{"compound": "C2H6(ads) → 2 CH3(ads) on PtSi(011) (Si termination, cell axes b < a < c)", "method": "harmonic transition-state theory on rev-vdW-DF2", "remark": "this method missed its lab check on barriers", "log10(k_1/s⁻¹), forward step, T = 200 °C": -7.2, "log10(k_1/s⁻¹), forward step, T = 300 °C": -3.8, "log10(k_1/s⁻¹), forward step, T = 400 °C": -1.3, "log₁₀(k_−1/s⁻¹), reverse step, per site with θ = 1 for each reacting adsorbate, T = 300 °C": -17.1, "log10 of the probability of reaction per surface impingement from the gas at 300 °C": -15.7}
{"compound": "reaction CoCp(CO)2* → Co(cyclo[CCHCHCHCH])(CO)2* + H* on Co(0001)", "method": "harmonic transition-state theory on optB88-vdW//rev-vdW-DF2", "remark": "the same calculation in rev-vdW-DF2 missed its lab check on barriers; a lower path, on which other bonds change too, may exist", "log10(k_1/s⁻¹), forward step, T = 200 °C": 4.8, "log10(k_1/s⁻¹), forward step, T = 300 °C": 6.3, "log10(k_1/s⁻¹), forward step, T = 400 °C": 7.4, "log₁₀(k_−1/s⁻¹), reverse step, per site with θ = 1 for each reacting adsorbate, T = 300 °C": 4.8, "log10 of the probability of reaction per surface impingement from the gas at 300 °C": 0.0}
{"compound": "elementary step CCCHCC* → CHCC* + C2* on RhAl(110) with mixed Al/Rh termination", "method": "harmonic transition-state theory on RPBE//rev-vdW-DF2", "log10(k_1/s⁻¹), forward step, T = 200 °C": -8.3, "log10(k_1/s⁻¹), forward step, T = 300 °C": -4.6, "log10(k_1/s⁻¹), forward step, T = 400 °C": -2.1, "log₁₀(k_−1/s⁻¹), reverse step, per site with θ = 1 for each reacting adsorbate, T = 300 °C": 3.3}
{"compound": "reaction TaCp(CO)3* → TaCp(CO)2* + CO* on Al-terminated Al3Ta(110)", "method": "harmonic transition-state theory on r2SCAN+rVV10//rev-vdW-DF2", "remark": "the same calculation in rev-vdW-DF2 missed its lab check on barriers", "log10(k_1/s⁻¹), forward step, T = 200 °C": -0.6, "log10(k_1/s⁻¹), forward step, T = 300 °C": 1.9, "log10(k_1/s⁻¹), forward step, T = 400 °C": 3.6, "log₁₀(k_−1/s⁻¹), reverse step, per site with θ = 1 for each reacting adsorbate, T = 300 °C": 1.2}
{"compound": "elementary step CH3CHCHC* + * → CH2CHCHC* + H* on Rh(211)", "method": "harmonic transition-state theory on optB88-vdW//rev-vdW-DF2", "remark": "the same calculation in rev-vdW-DF2 missed its lab check on barriers", "log10(k_1/s⁻¹), forward step, T = 200 °C": 9.4, "log10(k_1/s⁻¹), forward step, T = 300 °C": 9.9, "log10(k_1/s⁻¹), forward step, T = 400 °C": 10.3, "log₁₀(k_−1/s⁻¹), reverse step, per site with θ = 1 for each reacting adsorbate, T = 300 °C": 6.2}
{"compound": "reaction MoH2(cyclo[C(CH2CH2)CHCHCHCH])(EtCp)* → MoH2(EtCp)* + cyclo[C(CH2CH2)CHCHCHCH]* on Mo(110)", "method": "harmonic transition-state theory on optB88-vdW//rev-vdW-DF2", "remark": "the same calculation in rev-vdW-DF2 missed its lab check on barriers", "log10(k_1/s⁻¹), forward step, T = 200 °C": 10.3, "log10(k_1/s⁻¹), forward step, T = 300 °C": 10.8, "log10(k_1/s⁻¹), forward step, T = 400 °C": 11.1, "log₁₀(k_−1/s⁻¹), reverse step, per site with θ = 1 for each reacting adsorbate, T = 300 °C": 6.5}
{"compound": "elementary step CH2CHCHCH2O* + * → CH2CHCHCHO* + H* on Ir(211)", "method": "harmonic transition-state theory on rev-vdW-DF2", "remark": "this method missed its lab check on barriers", "log10(k_1/s⁻¹), forward step, T = 200 °C": 6.8, "log10(k_1/s⁻¹), forward step, T = 300 °C": 7.9, "log10(k_1/s⁻¹), forward step, T = 400 °C": 8.6, "log₁₀(k_−1/s⁻¹), reverse step, per site with θ = 1 for each reacting adsorbate, T = 300 °C": 0.6}
{"compound": "reaction W(CH3C(CH2)(CH3)N)((CH3)3CN)(N(CH3)2)2* → W((CH3)3CN)(N(CH3)2)2* + CH3C(CH2)(CH3)N* on W(110)", "method": "harmonic transition-state theory on RPBE//rev-vdW-DF2", "remark": "no saddle, as the path falls straight to the products", "log10(k_1/s⁻¹), forward step, T = 200 °C": 10.3, "log10(k_1/s⁻¹), forward step, T = 300 °C": 10.8, "log10(k_1/s⁻¹), forward step, T = 400 °C": 11.1, "log₁₀(k_−1/s⁻¹), reverse step, per site with θ = 1 for each reacting adsorbate, T = 300 °C": -4.4}
{"compound": "H elimination from adsorbed cyclo[CCHCHCHCH] to adsorbed cyclo[CCCHCHCH] plus adsorbed H on the Al-terminated RuAl(100) surface", "method": "harmonic transition-state theory on optB88-vdW//rev-vdW-DF2", "remark": "the same calculation in rev-vdW-DF2 missed its lab check on barriers", "log10(k_1/s⁻¹), forward step, T = 200 °C": -3.8, "log10(k_1/s⁻¹), forward step, T = 300 °C": -0.9, "log10(k_1/s⁻¹), forward step, T = 400 °C": 1.1, "log₁₀(k_−1/s⁻¹), reverse step, per site with θ = 1 for each reacting adsorbate, T = 300 °C": -1.9}
{"compound": "the reaction Mo(NH3)F2* → Mo(NH2)F2* + H* on Mo/N-terminated β-Mo2N(001)", "method": "harmonic transition-state theory on r2SCAN+rVV10//rev-vdW-DF2", "remark": "the same calculation in rev-vdW-DF2 missed its lab check on barriers; may include the slab's own magnetism", "log10(k_1/s⁻¹), forward step, T = 200 °C": 4.9, "log10(k_1/s⁻¹), forward step, T = 300 °C": 6.2, "log10(k_1/s⁻¹), forward step, T = 400 °C": 7.1, "log₁₀(k_−1/s⁻¹), reverse step, per site with θ = 1 for each reacting adsorbate, T = 300 °C": 0.5}
{"compound": "elementary step *NiO → *Ni + *O on Ni(111)", "method": "harmonic transition-state theory on rev-vdW-DF2", "remark": "this method missed its lab check on barriers; the saddle has no imaginary mode on a rigid slab", "log10(k_1/s⁻¹), forward step, T = 200 °C": 11.3, "log10(k_1/s⁻¹), forward step, T = 300 °C": 11.5, "log10(k_1/s⁻¹), forward step, T = 400 °C": 11.6, "log₁₀(k_−1/s⁻¹), reverse step, per site with θ = 1 for each reacting adsorbate, T = 300 °C": 10.5}
{"compound": "reaction ring-C6* → chain-C6* on Ru/Si-terminated CsCl-type RuSi(110)", "system": "chain-C6: a chain of bare carbon atoms, ring-C6: a ring of bare carbon atoms", "method": "harmonic transition-state theory on optB88-vdW//rev-vdW-DF2", "remark": "the same calculation in rev-vdW-DF2 missed its lab check on barriers; the surface itself rearranges", "log10(k_1/s⁻¹), forward step, T = 200 °C": -6.2, "log10(k_1/s⁻¹), forward step, T = 300 °C": -2.7, "log10(k_1/s⁻¹), forward step, T = 400 °C": -0.3}